Relaxed structures from a DFT study of these cases:
- an O vacancy with added 2 H near the interface of orthorhombic HfO2(100) on amorphous SiO2
- an O vacancy near the interface of orthorhombic HfO2(100) on amorphous SiO2

They can include metastable forms and reference structures, such as a clean host or a free molecule. Learned potentials proposed many of the starting structures, and made any amorphous part.

A periodic cell (H2Hf50O173Si37, charge +3, net moment 1 μB), relaxed in r2SCAN:
262
Lattice="11.2608 0 0 0.0512 11.2991 0 0 0 25.829" pbc="T T T"
O 11.145 10.25 0.01
O 6.698 1.097 0.103
O 2.842 6.037 0.114
O 4.912 7.678 0.192
O 9.266 1.917 0.286
O 0.323 6.771 0.276
O 7.225 8.862 0.263
O 4.845 4.155 0.393
O 2.436 10.94 0.361
Hf 2.404 1.855 0.904
Hf 9.067 4.116 0.912
Hf 1.075 4.965 0.898
Hf 3.532 9.31 1.034
Hf 11.239 8.585 1.135
Hf 4.599 5.899 1.225
Hf 6.798 10.713 1.213
Hf 5.877 2.802 1.304
Hf 10.425 0.622 1.403
Hf 8.187 7.391 1.366
O 8.751 10.714 1.728
O 4.221 1.607 1.757
O 10.859 3.709 1.823
O 6.533 6.198 1.845
O 1.84 8.435 1.858
O 0.944 1.107 2.434
O 7.666 3.335 2.382
O 2.02 3.409 2.409
O 5.317 10.075 2.368
O 9.887 7.914 2.513
O 3.224 5.586 2.623
O 8.849 5.599 2.559
O 4.145 7.904 2.617
O 10.998 10.2 2.65
O 6.471 1.032 2.686
O 0.718 6.126 2.927
O 5.291 3.98 3.022
O 7.48 8.625 2.986
O 3.013 10.688 3.013
O 9.77 1.632 3.1
Hf 4.595 0.531 3.552
Hf 0.266 2.854 3.567
Hf 7.019 5.108 3.591
Hf 2.404 7.314 3.557
Hf 9.229 9.674 3.657
Hf 5.623 8.577 3.909
Hf 1.257 10.853 3.939
Hf 7.923 1.823 3.961
Hf 3.419 4.073 3.961
Hf 10.259 6.297 3.969
O 3.472 1.97 4.444
O 10.303 4.233 4.506
O 5.799 6.509 4.462
O 1.245 8.759 4.482
O 8.059 11.068 4.495
O 0.505 1.305 5.018
O 7.278 3.569 5.021
O 9.53 8.092 5.011
O 5.038 10.334 4.985
O 2.734 5.822 5.078
O 1.66 3.561 5.191
O 8.421 5.825 5.188
O 3.924 8.069 5.226
O 10.668 10.356 5.238
O 6.134 1.313 5.262
O 9.12 2.03 5.747
O 4.651 4.263 5.705
O 0.15 6.522 5.729
O 6.908 8.81 5.665
O 2.436 11.056 5.719
Hf 2.301 1.813 6.214
Hf 9.077 4.084 6.222
Hf 4.557 6.334 6.206
Hf 0.069 8.617 6.209
Hf 6.822 10.871 6.212
Hf 8.073 7.428 6.522
Hf 10.327 0.638 6.559
Hf 5.854 2.881 6.581
Hf 1.362 5.134 6.6
Hf 3.633 9.656 6.553
O 6.386 6.236 7.112
O 1.908 8.505 7.1
O 8.638 10.804 7.117
O 4.105 1.781 7.177
O 10.882 3.986 7.184
O 0.84 1.155 7.616
O 3.149 5.655 7.645
O 9.845 7.965 7.586
O 5.381 10.226 7.606
O 7.617 3.453 7.676
O 8.748 5.673 7.812
O 4.27 7.969 7.845
O 10.992 10.208 7.837
O 6.499 1.179 7.89
O 1.996 3.39 7.858
O 7.479 8.554 8.32
O 9.744 1.76 8.42
O 5.29 3.949 8.41
O 0.774 6.251 8.382
O 3.049 10.775 8.37
Hf 6.929 5.23 8.848
Hf 2.508 7.437 8.791
Hf 9.152 9.762 8.834
Hf 4.723 0.631 8.876
Hf 0.205 2.855 8.858
Hf 10.127 6.481 9.079
Hf 1.21 10.846 9.142
Hf 7.881 1.943 9.245
Hf 3.475 3.977 9.221
Hf 5.674 8.701 9.249
O 1.229 8.774 9.618
O 5.65 6.586 9.709
O 8.158 11.238 9.847
O 10.521 4.431 9.944
O 3.531 1.919 9.954
O 0.557 1.252 10.205
O 2.76 5.793 10.167
O 9.508 8.187 10.154
O 5.155 10.454 10.208
O 7.328 3.746 10.366
O 8.412 5.976 10.37
O 10.656 10.388 10.445
O 6.183 1.494 10.548
O 1.672 3.444 10.465
O 3.832 8.173 10.597
O 11.165 6.649 10.99
O 6.945 8.915 10.958
O 9.171 2.299 11.097
O 4.606 4.275 11.053
O 2.254 10.858 11.133
Hf 1.122 5.165 11.296
Hf 0.11 8.626 11.299
Hf 4.454 6.351 11.382
Hf 2.221 1.575 11.526
Hf 9.053 4.332 11.465
Hf 10.05 0.61 11.638
Hf 6.746 10.949 11.592
Hf 8.176 7.591 11.812
Hf 5.996 3.029 11.996
O 6.382 6.284 12.126
Hf 3.304 9.507 12.31
O 1.677 8.405 12.369
O 8.521 11.076 12.442
O 10.967 4.155 12.546
O 2.25 5.871 12.804
O 9.811 8.584 12.757
O 3.46 0.925 12.992
O 6.114 1.216 13.029
O 8.849 5.867 12.994
O 5.181 10.296 13.049
O 7.6 3.789 13.145
O 4.508 7.439 13.229
O 2.008 3.231 13.284
O 10.855 10.859 13.413
O 4.693 3.315 13.494
O 7.21 8.186 13.538
Si 6.064 7.085 13.57
Si 4.837 0.467 13.746
Si 0.502 3.669 13.851
H 0.336 11.177 13.958
Si 7.881 5.121 14.103
Si 10.158 9.457 14.073
Si 3.365 3.455 14.323
O 2.721 9.743 14.263
Si 2.176 5.931 14.433
O 11.041 2.462 14.586
O 6.526 5.89 14.608
O 0.777 5.007 14.789
O 0.186 8.816 14.78
O 3.326 4.945 14.96
O 2.174 7.286 15.243
Si 1.77 8.866 15.205
O 8.996 9.637 15.158
O 4.827 0.668 15.37
O 2.96 2.399 15.478
O 8.775 4.95 15.461
O 0.412 0.254 15.904
Si 11.052 1.734 16.039
H 0.148 5.043 16.164
Si 4.186 1.806 16.367
O 9.39 7.373 16.448
O 9.516 1.581 16.465
O 5.142 3.124 16.533
Si 9.061 8.977 16.649
Si 9.292 5.807 16.735
O 1.685 9.447 16.738
O 0.594 2.729 17.05
O 10.822 5.065 17.009
Si 0.495 10.46 17.16
O 7.562 3.044 17.318
O 7.656 9.157 17.435
O 10.323 9.701 17.37
Si 8.733 2.077 17.789
Si 6.099 3.539 17.769
O 3.727 1.369 17.86
Si 11.128 3.712 18.1
O 6.173 5.112 18.17
O 8.711 5.484 18.17
O 0.655 0.133 18.439
O 8.2 0.805 18.584
O 9.804 2.991 18.633
Si 7.012 8.872 18.924
O 5.636 2.677 19.046
Si 7.38 5.765 19.068
O 5.407 8.962 19.182
Si 4.303 1.807 19.343
O 0.762 4.274 19.257
O 7.37 7.344 19.264
O 1.248 6.841 19.601
O 0.681 9.371 19.833
O 7.713 9.912 19.938
Si 0.325 10.926 19.947
Si 8.432 0.023 19.986
O 4.736 0.489 20.137
O 10.033 11.079 20.232
O 3.339 2.655 20.349
Si 1.197 5.398 20.333
O 3.076 8.587 20.446
O 7.534 5.043 20.486
Si 1.518 8.183 20.482
Si 4.671 8.697 20.624
O 2.671 5.094 20.865
O 1.051 0.449 21.069
O 7.936 0.987 21.148
O 5.122 4.368 21.149
O 5.252 7.361 21.327
Si 3.614 3.907 21.386
O 0.192 5.458 21.598
Si 4.7 0.121 21.724
Si 6.596 4.601 21.736
O 5.033 9.843 21.71
O 0.891 7.948 21.96
O 7.188 3.238 22.326
O 3.281 0.431 22.362
Si 7.238 1.641 22.416
Si 1.711 0.673 22.517
O 5.776 0.982 22.563
Si 0.389 6.608 22.744
O 6.491 5.729 22.889
Si 5.478 6.995 22.892
O 3.413 3.691 22.983
O 1.42 2.16 23.09
O 4.071 6.711 23.616
O 10.297 6.717 23.608
O 1.218 10.903 23.617
O 8.133 1.357 23.742
O 6.193 8.208 23.718
O 1.588 6.272 23.758
Si 2.536 2.868 24.076
Si 2.787 6.983 24.596
O 3.329 1.758 24.922
O 2.617 8.508 25.112
Si 7.914 1.921 25.217
Si 10.119 6.429 25.207
Si 5.864 8.7 25.2
Si 1.134 11.085 25.202
O 1.877 3.594 25.433
O 10.623 4.779 25.467
O 7.416 3.424 25.565
O 5.189 10.126 25.575
O 0.583 1.256 25.731
O 8.581 5.888 25.782
O 9.627 7.982 25.79

A periodic cell (H2Hf50O173Si37, charge +4), relaxed in r2SCAN:
262
Lattice="11.2608 0 0 0.0512 11.2991 0 0 0 25.829" pbc="T T T"
O 11.114 10.226 0.008
O 6.671 1.059 0.103
O 2.817 6.004 0.076
O 9.235 1.86 0.25
O 4.891 7.66 0.194
O 0.295 6.733 0.253
O 7.2 8.834 0.262
O 4.824 4.108 0.388
O 2.409 10.905 0.358
Hf 2.392 1.815 0.89
Hf 9.048 4.066 0.875
Hf 1.052 4.927 0.861
Hf 3.502 9.265 1.006
Hf 11.209 8.548 1.108
Hf 4.571 5.862 1.182
Hf 6.768 10.678 1.21
Hf 5.863 2.756 1.29
Hf 8.161 7.351 1.34
Hf 10.401 0.589 1.389
O 8.723 10.679 1.736
O 4.202 1.572 1.771
O 10.837 3.663 1.807
O 6.505 6.156 1.828
O 1.809 8.392 1.841
O 0.915 1.072 2.445
O 7.651 3.295 2.37
O 2 3.368 2.41
O 5.3 10.046 2.386
O 8.826 5.56 2.543
O 9.859 7.881 2.494
O 3.208 5.552 2.591
O 4.112 7.886 2.64
O 10.977 10.163 2.647
O 6.454 0.997 2.698
O 0.693 6.088 2.91
O 5.279 3.932 3.023
O 7.456 8.58 2.993
O 2.987 10.662 3.031
O 9.748 1.594 3.103
Hf 0.244 2.814 3.547
Hf 2.361 7.273 3.526
Hf 4.569 0.493 3.551
Hf 7 5.069 3.558
Hf 9.2 9.645 3.634
Hf 3.402 4.03 3.921
Hf 10.229 6.266 3.937
Hf 5.598 8.552 3.912
Hf 1.23 10.825 3.938
Hf 7.905 1.786 3.955
O 3.457 1.932 4.465
O 10.283 4.201 4.495
O 5.787 6.473 4.453
O 1.225 8.73 4.47
O 8.048 11.033 4.515
O 7.27 3.54 5.017
O 2.726 5.784 5.047
O 9.513 8.063 5.002
O 5.021 10.309 5.011
O 0.486 1.28 5.051
O 1.649 3.52 5.181
O 8.401 5.802 5.185
O 10.636 10.336 5.247
O 6.136 1.28 5.291
O 3.946 8.035 5.295
O 4.647 4.228 5.685
O 0.132 6.491 5.695
O 6.902 8.79 5.684
O 2.413 11.028 5.742
O 9.1 1.994 5.766
Hf 2.285 1.779 6.218
Hf 9.066 4.054 6.196
Hf 4.572 6.27 6.166
Hf 11.293 8.592 6.175
Hf 6.826 10.834 6.218
Hf 1.334 5.09 6.535
Hf 8.068 7.402 6.516
Hf 10.317 0.618 6.581
Hf 5.853 2.862 6.57
Hf 3.625 9.638 6.575
O 6.367 6.251 7.125
O 1.875 8.479 7.055
O 4.104 1.776 7.177
O 10.871 3.943 7.152
O 8.631 10.785 7.181
O 3.127 5.635 7.614
O 9.83 7.943 7.6
O 5.373 10.22 7.632
O 0.817 1.156 7.69
O 7.614 3.441 7.685
O 8.732 5.668 7.809
O 11.012 10.172 7.847
O 6.507 1.163 7.939
O 1.975 3.384 7.874
O 4.2 8.01 8.004
O 0.723 6.221 8.31
O 5.28 3.98 8.375
O 7.479 8.56 8.369
O 3.02 10.806 8.376
O 9.737 1.743 8.462
Hf 2.381 7.402 8.694
Hf 4.708 0.628 8.846
Hf 6.947 5.215 8.84
Hf 9.194 9.684 8.831
Hf 0.153 2.898 8.878
Hf 10.12 6.388 9.108
Hf 3.457 4.078 9.155
Hf 1.184 10.906 9.178
Hf 7.867 1.98 9.267
Hf 5.681 8.711 9.306
O 5.715 6.601 9.727
O 1.35 8.811 9.668
O 10.29 4.359 9.806
O 3.526 1.97 9.92
O 8.317 11.261 9.994
O 2.805 5.898 10.176
O 9.584 8.096 10.184
O 5.142 10.484 10.224
O 0.511 1.369 10.393
O 7.309 3.752 10.373
O 8.361 5.996 10.438
O 10.713 10.322 10.429
O 1.694 3.625 10.502
O 6.193 1.489 10.598
O 4.624 4.26 10.989
O 0.096 6.511 11.011
O 4.107 8.259 11.012
O 6.988 8.95 11.021
O 2.251 11.005 11.079
O 9.106 2.275 11.165
Hf 0.148 8.534 11.294
Hf 2.296 1.739 11.421
Hf 4.563 6.329 11.351
Hf 9.706 0.447 11.51
Hf 9.079 4.329 11.475
Hf 1.451 5.246 11.643
Hf 6.612 10.959 11.676
Hf 8.177 7.606 11.898
Hf 6.013 3.063 12.039
Hf 3.233 9.709 12.267
O 6.283 6.347 12.368
O 1.72 8.44 12.374
O 11.009 4.126 12.459
O 8.349 11.033 12.593
O 9.837 8.644 12.727
O 2.928 6.093 12.818
O 3.41 1.03 12.952
O 8.897 5.855 13.006
O 6.026 1.284 13.092
O 5.107 10.365 13.091
O 2.021 3.532 13.221
O 7.671 3.764 13.165
O 10.817 10.947 13.311
O 4.67 3.505 13.476
O 7.294 8.162 13.678
Si 4.737 0.546 13.796
H 0.136 0.068 13.925
Si 0.441 3.713 13.865
Si 6.24 7.005 13.908
Si 10.19 9.53 14.055
Si 8.085 5.021 14.184
O 4.686 7.33 14.201
O 2.699 9.924 14.224
Si 3.357 3.676 14.345
O 11.177 2.314 14.415
Si 3.273 6.526 14.401
O 0.6 5.032 14.73
O 0.237 8.909 14.722
O 6.785 5.777 14.807
O 3.38 5.095 15.113
O 9.037 9.67 15.145
O 2.298 7.472 15.206
Si 1.796 9.018 15.201
O 4.682 0.736 15.4
O 2.912 2.551 15.405
O 9.046 4.821 15.461
H 0.426 5.136 15.698
O 0.295 0.26 15.901
Si 11.027 1.78 15.975
O 9.468 1.762 16.33
O 9.411 7.342 16.349
Si 4.07 1.921 16.372
O 5.095 3.173 16.544
Si 9.069 8.926 16.612
O 1.685 9.562 16.733
Si 9.446 5.781 16.755
O 0.586 2.79 16.933
O 10.924 5.187 17.146
Si 0.43 10.492 17.175
O 7.509 3.047 17.375
O 7.644 9.092 17.369
O 10.312 9.646 17.371
Si 8.774 2.157 17.749
O 3.552 1.493 17.841
Si 6.049 3.547 17.808
Si 11.188 3.809 18.032
O 8.616 5.511 18.075
O 6.096 5.116 18.221
O 0.542 0.175 18.449
O 8.381 0.811 18.515
O 9.856 3.062 18.562
Si 6.994 8.865 18.87
O 5.551 2.642 19.043
Si 7.355 5.783 19.044
O 5.382 8.92 19.12
Si 4.184 1.827 19.333
O 0.873 4.184 19.25
O 7.371 7.361 19.285
O 1.259 6.806 19.569
O 0.733 9.368 19.764
O 7.648 9.976 19.835
Si 8.457 0.031 19.933
Si 0.297 10.898 19.953
O 4.554 0.448 20.053
Si 1.223 5.358 20.3
O 10.01 10.955 20.309
O 3.291 2.666 20.403
Si 1.515 8.154 20.441
O 7.535 5.05 20.462
O 3.075 8.553 20.452
Si 4.672 8.675 20.579
O 2.688 5.128 20.91
O 1.039 0.423 21.066
O 7.944 1.032 21.065
O 5.131 4.341 21.167
O 5.254 7.349 21.306
Si 3.614 3.922 21.413
Si 4.66 0.104 21.642
O 0.187 5.427 21.552
O 5.071 9.842 21.633
Si 6.614 4.605 21.719
O 0.844 7.935 21.908
Si 7.223 1.651 22.338
O 7.227 3.252 22.32
O 3.272 0.347 22.383
O 5.737 1.03 22.41
Si 1.707 0.63 22.508
Si 0.363 6.585 22.688
O 6.498 5.732 22.879
Si 5.473 6.986 22.866
O 3.417 3.694 23.014
O 1.438 2.117 23.095
O 4.067 6.697 23.603
O 10.278 6.674 23.577
O 1.187 10.872 23.613
O 8.055 1.302 23.701
O 1.561 6.27 23.719
O 6.168 8.205 23.707
Si 2.545 2.835 24.07
Si 2.765 6.957 24.555
O 3.339 1.732 24.936
O 2.598 8.477 25.104
Si 7.877 1.871 25.176
Si 10.098 6.39 25.171
Si 5.84 8.679 25.188
Si 1.107 11.055 25.192
O 1.864 3.55 25.432
O 10.603 4.736 25.444
O 7.392 3.377 25.549
O 5.164 10.101 25.587
O 0.565 1.226 25.737
O 8.563 5.848 25.766
O 9.6 7.944 25.767

A periodic cell (H2Hf50O173Si37, charge +3, net moment 1 μB), relaxed in r2SCAN:
262
Lattice="11.2608 0 0 0.0512 11.2991 0 0 0 25.829" pbc="T T T"
O 11.127 10.231 0.014
O 6.681 1.069 0.108
O 2.833 6.012 0.083
O 4.907 7.662 0.192
O 9.247 1.874 0.255
O 0.314 6.748 0.258
O 7.215 8.845 0.259
O 4.838 4.124 0.387
O 2.42 10.913 0.363
Hf 2.394 1.828 0.904
Hf 9.056 4.082 0.889
Hf 1.067 4.944 0.884
Hf 3.517 9.276 1.013
Hf 11.221 8.559 1.125
Hf 4.584 5.872 1.201
Hf 6.779 10.688 1.218
Hf 5.869 2.771 1.299
Hf 8.172 7.364 1.348
Hf 10.407 0.601 1.399
O 8.733 10.695 1.736
O 4.208 1.588 1.771
O 10.846 3.676 1.813
O 6.519 6.172 1.832
O 1.824 8.408 1.843
O 0.923 1.084 2.448
O 7.656 3.307 2.375
O 2.006 3.38 2.413
O 5.298 10.057 2.377
O 8.835 5.572 2.545
O 9.866 7.894 2.502
O 3.202 5.562 2.593
O 4.126 7.887 2.626
O 6.457 1.008 2.701
O 10.983 10.177 2.652
O 0.699 6.107 2.91
O 5.281 3.959 3.016
O 7.462 8.605 2.983
O 2.993 10.676 3.034
O 9.754 1.608 3.105
Hf 2.38 7.29 3.541
Hf 4.573 0.508 3.561
Hf 0.25 2.83 3.561
Hf 7.007 5.085 3.574
Hf 9.211 9.657 3.65
Hf 3.407 4.051 3.94
Hf 10.238 6.279 3.949
Hf 5.607 8.563 3.912
Hf 1.236 10.838 3.949
Hf 7.909 1.799 3.967
O 3.465 1.952 4.466
O 10.289 4.214 4.497
O 5.793 6.49 4.45
O 1.232 8.744 4.471
O 8.052 11.046 4.514
O 7.271 3.552 5.019
O 9.518 8.075 5.005
O 5.028 10.319 5.001
O 0.49 1.294 5.052
O 2.729 5.799 5.05
O 1.653 3.538 5.182
O 8.411 5.811 5.182
O 10.648 10.345 5.25
O 6.138 1.292 5.293
O 3.935 8.05 5.258
O 4.652 4.247 5.685
O 0.139 6.505 5.693
O 6.905 8.798 5.674
O 2.421 11.046 5.738
O 9.109 2.008 5.762
Hf 2.283 1.799 6.228
Hf 9.071 4.067 6.211
Hf 4.57 6.303 6.19
Hf 0.05 8.598 6.195
Hf 6.824 10.845 6.225
Hf 8.07 7.41 6.523
Hf 10.32 0.63 6.59
Hf 5.849 2.878 6.582
Hf 1.34 5.113 6.56
Hf 3.621 9.643 6.568
O 6.382 6.247 7.109
O 1.895 8.486 7.061
O 4.101 1.785 7.183
O 10.876 3.958 7.16
O 8.633 10.801 7.17
O 3.133 5.641 7.605
O 9.833 7.951 7.596
O 5.365 10.226 7.621
O 0.825 1.157 7.691
O 7.622 3.436 7.68
O 8.739 5.674 7.807
O 11.011 10.18 7.836
O 6.502 1.162 7.935
O 1.969 3.389 7.865
O 4.242 7.976 7.925
O 0.737 6.261 8.303
O 7.476 8.582 8.342
O 5.284 3.993 8.37
O 3.019 10.785 8.374
O 9.738 1.74 8.46
Hf 2.438 7.412 8.735
Hf 9.192 9.686 8.822
Hf 4.707 0.619 8.851
Hf 0.165 2.899 8.898
Hf 6.955 5.22 8.851
Hf 10.139 6.389 9.115
Hf 3.45 4.054 9.167
Hf 1.181 10.893 9.18
Hf 7.865 1.98 9.265
Hf 5.678 8.688 9.294
O 1.309 8.803 9.645
O 5.787 6.624 9.728
O 10.285 4.348 9.799
O 3.506 1.939 9.913
O 8.298 11.255 9.986
O 2.737 5.838 10.123
O 9.535 8.103 10.171
O 5.112 10.462 10.223
O 0.491 1.342 10.392
O 7.3 3.743 10.372
O 8.368 5.979 10.441
O 10.687 10.317 10.411
O 1.67 3.583 10.512
O 6.175 1.476 10.586
O 3.982 8.205 10.823
O 4.615 4.204 10.987
O 0.033 6.523 11
O 6.95 8.947 11.022
O 2.233 10.984 11.082
O 9.092 2.263 11.151
Hf 4.479 6.268 11.293
Hf 0.107 8.523 11.279
Hf 2.275 1.742 11.424
Hf 9.692 0.439 11.5
Hf 9.082 4.32 11.475
Hf 1.427 5.276 11.646
Hf 6.595 10.949 11.664
Hf 8.133 7.586 11.889
Hf 6.002 3.047 12.045
Hf 3.212 9.649 12.202
O 1.694 8.394 12.341
O 6.207 6.37 12.363
O 10.984 4.103 12.462
O 8.331 11.03 12.586
O 9.799 8.643 12.719
O 2.982 6.127 12.846
O 3.391 1.045 12.954
O 8.874 5.849 13
O 6.004 1.254 13.085
O 5.066 10.341 13.056
O 2.03 3.487 13.223
O 7.671 3.745 13.166
O 10.797 10.943 13.305
O 4.681 3.494 13.497
O 7.281 8.137 13.682
Si 4.703 0.518 13.777
Si 0.457 3.722 13.85
H 0.132 0.055 13.908
Si 6.207 6.99 13.91
Si 10.166 9.523 14.04
Si 8.075 5.01 14.177
O 2.68 9.888 14.169
Si 3.351 3.662 14.343
O 4.699 7.343 14.348
O 11.18 2.326 14.42
Si 3.289 6.519 14.429
O 0.216 8.906 14.707
O 0.597 5.011 14.757
O 6.773 5.752 14.795
O 3.367 5.074 15.126
O 9.027 9.668 15.146
O 2.269 7.451 15.209
Si 1.783 8.996 15.167
O 4.665 0.701 15.389
O 2.913 2.538 15.417
O 9.041 4.822 15.458
H 0.435 5.088 15.725
O 0.301 0.267 15.894
Si 11.032 1.788 15.967
O 9.474 1.753 16.34
Si 4.073 1.894 16.361
O 9.419 7.342 16.361
O 5.11 3.137 16.538
Si 9.076 8.926 16.61
Si 9.443 5.775 16.749
O 1.688 9.561 16.699
O 0.582 2.783 16.951
O 10.91 5.178 17.171
Si 0.443 10.492 17.154
O 7.517 3.046 17.379
O 7.656 9.095 17.38
O 10.32 9.653 17.365
O 3.567 1.471 17.841
Si 8.775 2.147 17.753
Si 6.051 3.533 17.8
Si 11.179 3.799 18.046
O 8.602 5.508 18.066
O 6.084 5.103 18.214
O 0.573 0.159 18.441
O 8.361 0.806 18.521
O 9.851 3.045 18.582
Si 7.001 8.863 18.874
O 5.559 2.636 19.046
Si 7.343 5.774 19.032
O 5.391 8.936 19.131
Si 4.192 1.818 19.33
O 0.861 4.174 19.269
O 7.355 7.351 19.282
O 1.257 6.799 19.577
O 0.736 9.36 19.773
Si 8.465 0.025 19.935
O 7.668 9.959 19.85
Si 0.314 10.895 19.944
O 4.568 0.447 20.063
Si 1.22 5.352 20.309
O 10.026 10.97 20.291
O 3.296 2.66 20.398
Si 1.521 8.148 20.445
O 3.083 8.542 20.449
O 7.529 5.044 20.451
Si 4.677 8.677 20.585
O 2.689 5.12 20.909
O 1.051 0.417 21.067
O 7.956 1.014 21.08
O 5.13 4.338 21.17
O 5.266 7.353 21.309
Si 3.614 3.914 21.414
O 0.194 5.427 21.568
O 5.059 9.841 21.649
Si 4.664 0.107 21.653
Si 6.616 4.601 21.714
O 0.857 7.933 21.915
Si 7.233 1.646 22.346
O 7.232 3.248 22.309
O 3.278 0.369 22.388
O 5.75 1.022 22.422
Si 1.709 0.638 22.513
Si 0.377 6.586 22.701
O 6.509 5.73 22.873
Si 5.486 6.986 22.869
O 3.414 3.688 23.014
O 1.433 2.125 23.097
O 4.08 6.696 23.602
O 10.293 6.684 23.588
O 1.196 10.879 23.62
O 8.066 1.314 23.71
O 1.579 6.272 23.725
O 6.184 8.204 23.709
Si 2.54 2.84 24.079
Si 2.783 6.962 24.563
O 3.333 1.736 24.939
O 2.62 8.485 25.099
Si 7.887 1.885 25.187
Si 10.113 6.402 25.184
Si 5.854 8.684 25.19
Si 1.117 11.063 25.201
O 1.868 3.562 25.44
O 10.616 4.752 25.458
O 7.402 3.39 25.553
O 5.178 10.107 25.58
O 0.572 1.233 25.74
O 8.574 5.86 25.768
O 9.615 7.955 25.776
